Computed values

scission of surface-bound RhCl(PF₃)₂ into surface-bound RhCl(PF₃) and PF₃ on Rh(111) predosed with Si to 10.2 atoms/nm², A = 1.57 nm²
functional: optB88-vdW//rev-vdW-DF2
remark: the same calculation in rev-vdW-DF2 missed its lab check on clean surfaces' barriers; the surface itself rearranges; only an estimate, as no saddle converged
energy of the transition state relative to the gas-phase reactant: -3.32 eV

reaction MoCp(CO)2(NO)* → MoCp(CO)(NO)* + CO* on Mo(321) precovered with 1.8 (Cp) per nm², A = 1.67 nm²
functional: optB88-vdW//rev-vdW-DF2
remark: the same calculation in rev-vdW-DF2 missed its lab check on clean surfaces' barriers
energy of the transition state relative to the gas-phase reactant: -5.01 eV
energy of the transition state less that on the clean surface, both relative to the gas: 0.57 eV

reaction Ru(dmbd)(CO)3* → Ru(CO)3* + dmbd* on Ru(0001) precovered with 7.5 NH per nm², 1.59 nm² cell, dmbd: 2,3-dimethylbutadiene
functional: RPBE//rev-vdW-DF2
remark: a lower path may have been missed; only an estimate, as no saddle converged
energy of the transition state relative to the gas-phase reactant: 0.84 eV